Calculated properties

## low-density amorphous structure of InGaZnO4 at 5.24 grams per cubic centimetre, O atom (bonded to 1 In, 1 Ga and 1 Zn; 2.76 Å from the defect) at an O vacancy holding two H (charge 0; as two H on metals; the missing O was bonded to 2 Ga and 1 Zn; nearest metals Ga at 1.7 Å, Ga at 1.9 Å, Zn at 3.4 Å, In at 3.9 Å and Ga at 4.1 Å)
LAK on r2SCAN geometries results
remark: such values missed their lab check; a learned potential made the glass
oxygen-17 quadrupolar coupling C_Q: 5.13 MHz

## a-InGaZnO (In:Ga:Zn = 2:3:1), O atom (bonded to 2 In and 1 Ga; 3.89 Å from the defect) at an O vacancy (charge +2; the missing O was bonded to 2 In, 1 Ga and 1 Zn; nearest metals Ga at 1.7 Å, Zn at 2.1 Å, In at 2.4 Å, In at 2.5 Å and In at 3.5 Å)
r2SCAN results
remark: such values missed their lab check; a learned potential made the glass; includes a lasting rearrangement of the glass
oxygen-17 quadrupolar coupling C_Q: 4.81 MHz
quadrupolar asymmetry parameter ηQ: 0.15

## a-In-Zn-O (cation ratio In:Zn = 1:1), O atom (bonded to 3 In and 1 Zn; 3.86 Å from the defect) at interstitial H (charge -1; as a hydroxyl; nearest metals Zn at 2.4 Å, Zn at 2.6 Å, Zn at 2.7 Å, Zn at 2.7 Å and Zn at 2.9 Å)
HSE06 on r2SCAN geometries results
remark: such values missed their lab check; a learned potential made the glass; it may ionize in a larger cell; metals trap two of the electrons, and in HSE06 such forms are almost never as stable as charge +1; includes a lasting rearrangement of the glass
oxygen-17 quadrupolar coupling C_Q: -2.35 MHz

## a-In-Ga-O (cation ratio In:Ga = 1:1), O atom (bonded to 1 In and 2 Ga; 3.46 Å from the defect) at an O vacancy (charge +2; the missing O was bonded to 1 In and 2 Ga; nearest metals Ga at 1.7 Å, Ga at 1.8 Å, In at 2.1 Å, Ga at 3.0 Å and Ga at 3.2 Å)
HSE06 on r2SCAN geometries results
remark: such values missed their lab check; a learned potential made the glass
oxygen-17 quadrupolar coupling C_Q: 5.76 MHz

## a-In-Ga-O (cation ratio In:Ga = 1:5), O atom (bonded to 1 In and 2 Ga at 1.82 to 2.08 Å), melt-quench model no. 1, without defects
r2SCAN with semicore states results
remark: such values missed their lab check; a learned potential made the glass
oxygen-17 quadrupolar coupling C_Q: 4.79 MHz

## amorphous In-Ga-Zn oxide (In:Ga:Zn = 4:2:3), O atom (bonded to 4 In; 3.95 Å from the defect) at an O vacancy holding one H (charge -1; as H on metal; the missing O was bonded to 1 In, 1 Ga and 2 Zn; nearest metals Ga at 1.7 Å, Zn at 2.1 Å, In at 2.5 Å, Zn at 2.9 Å and Zn at 3.5 Å)
r2SCAN results
remark: such values missed their lab check; a learned potential made the glass; it may ionize in a larger cell; metals trap two of the electrons, and in HSE06 such forms are almost never as stable as charge +1
oxygen-17 quadrupolar coupling C_Q: 2.08 MHz
quadrupolar asymmetry parameter ηQ: 0.72

## a-InGaZnO (In:Ga:Zn = 1:1:4), O atom (bonded to 2 Ga and 1 Zn; 2.66 Å from the defect) at an O vacancy holding one H (charge -1; as H on metal; the missing O was bonded to 1 In, 1 Ga and 1 Zn; nearest metals Ga at 2.0 Å, In at 2.1 Å, Zn at 2.4 Å, In at 3.2 Å and Zn at 3.5 Å)
r2SCAN results
remark: such values missed their lab check; a learned potential made the glass; it may ionize in a larger cell; metals trap two of the electrons, and in HSE06 such forms are almost never as stable as charge +1
oxygen-17 quadrupolar coupling C_Q: -3.73 MHz
quadrupolar asymmetry parameter ηQ: 0.33

## a-InGaZnO (In:Ga:Zn = 2:1:2), O atom (bonded to 2 In, 1 Ga and 1 Zn at 1.88 to 2.29 Å), melt-quench model no. 4, without defects
HSE06 on r2SCAN geometries results
remark: such values missed their lab check; a learned potential made the glass
oxygen-17 quadrupolar coupling C_Q: 2.35 MHz

## amorphous In-Zn oxide (In:Zn = 1:3), O atom (bonded to 1 In and 3 Zn; 3.68 Å from the defect) at interstitial H (charge -1; as H on metal; nearest metals Zn at 1.7 Å, Zn at 1.7 Å, Zn at 2.6 Å, In at 3.0 Å and Zn at 3.1 Å)
LAK on r2SCAN geometries results
remark: such values missed their lab check; a learned potential made the glass; usually not the lowest form at this charge; includes a lasting rearrangement of the glass
oxygen-17 quadrupolar coupling C_Q: 2.57 MHz

## amorphous form of In2O3, O atom (bonded to 3 In; 3.08 Å from the defect) at an O vacancy (charge +2; the missing O was bonded to 4 In; nearest metals In at 2.2 Å, In at 2.4 Å, In at 2.4 Å, In at 2.7 Å and In at 4.0 Å)
HSE06 on r2SCAN geometries results
remark: such values missed their lab check; a learned potential made the glass
oxygen-17 quadrupolar coupling C_Q: 4.92 MHz

## a-InGaZnO (In:Ga:Zn = 1:3:2), O atom (bonded to 1 Ga and 3 Zn; 3.00 Å from the defect) at an O vacancy holding one H (charge +1; as H on metal; the missing O was bonded to 1 In, 1 Ga and 2 Zn; nearest metals Ga at 1.7 Å, Zn at 2.1 Å, Zn at 2.3 Å, In at 2.8 Å and Ga at 3.5 Å)
r2SCAN results
remark: such values missed their lab check; a learned potential made the glass
oxygen-17 quadrupolar coupling C_Q: 2.83 MHz
quadrupolar asymmetry parameter ηQ: 0.52

## a-InGaZnO (In:Ga:Zn = 2:1:1), O atom (bonded to 3 In; 1.61 Å from the defect) at interstitial H (charge -1; as a hydroxyl; nearest metals In at 2.8 Å, In at 2.8 Å, In at 2.9 Å, In at 3.0 Å and In at 3.1 Å)
LAK on r2SCAN geometries results
remark: such values missed their lab check; a learned potential made the glass; it may ionize in a larger cell; metals trap two of the electrons, and in HSE06 such forms are almost never as stable as charge +1; includes a lasting rearrangement of the glass; the sign means little, as η is near 1
oxygen-17 quadrupolar coupling C_Q: -2.51 MHz